Crystal & Symmetry & Method & Remark & Mixing enthalpy with respect to R3 Ga8NAs7 and R3 In8NAs7 [meV per atom] \\
\hline
triclinic As7 Ga2 In6 N1 & #1 & r2SCAN & - & 31.54 \\
In5Ga3NAs7 & R3 & HSE06 & doubtful: it includes the strain energy of another functional's geometry & 43.88 \\